Ta3MnFe2 (space group P4/mmm, tetragonal)
functional: r2SCAN meta-GGA
self-consistent anisotropy field in r2SCAN: 30.1 T
self-consistent magnetic hardness κ in r2SCAN: 7.53
self-consistent bound on the energy product in r2SCAN: 14 kJ/m³
magnetisation μ0M in r2SCAN: 0.27 T